{"formula": "Cd2HfSiO6", "sg": "P2_1/c, monoclinic", "xc": "DD-r2SCANH with spin-orbit coupling", "DD-r²SCANH direct–fundamental gap difference Eg,dir − Eg [eV]": 0.00}
{"formula": "NdCoSi", "sg": "P4/nmm", "xc": "DFT (PBEsol)", "volume [Å^3/atom]": 18.3}
{"formula": "lithium tellurate", "sg": "Pbcn, orthorhombic", "experimental value": "Li2TeO4 (tetragonal, distorted inverse spinel, P4122): density 4.48 g/cm³ (measured density)", "xc": "r2SCAN+rVV10", "ρ_calc [g/cm³]": 4.81, "ΔE vs. competing phases [meV/atom]": -39, "cohesion energy [eV per atom]": 4.17}
{"formula": "magnesia", "case": "(100) facet, sites: 1", "xc": "the study of adsorption in the RPA (on RPBE's orbitals and r2SCAN's structures)", "E_ads(F) from the RPA [eV]": 2.00}
{"formula": "NiSbAs", "sg": "P2_13, cubic", "xc": "r2SCAN meta-GGA", "ρ0λ [10⁻¹⁶ Ω m²]": 35.5, "resistivity times electron mean free path along the axis where the product is smallest [10⁻¹⁶ Ω m²]": 35.5, "resistivity–mean free path product along the least favorable axis [10⁻¹⁶ Ω m²]": 35.5, "degree of current spin polarization (negative when minority-spin dominated) [%]": 0.00}
{"formula": "K2Ir8BeAl5Ge2", "sg": "I4/mmm", "xc": "r2SCAN+rVV10", "bulk modulus B0 [GPa]": 56}
{"formula": "Ca3Sc9O16", "sg": "Pm, monoclinic", "xc": "r2SCAN meta-GGA", "volume [Å^3/atom]": 11.6}
{"formula": "CsLiGa2Te2S2", "sg": "C2/m", "xc": "r2SCAN+rVV10", "ρ_calc [g/cm³]": 4.25, "ΔE vs. competing phases [meV/atom]": 92, "cohesion energy [eV per atom]": 3.40}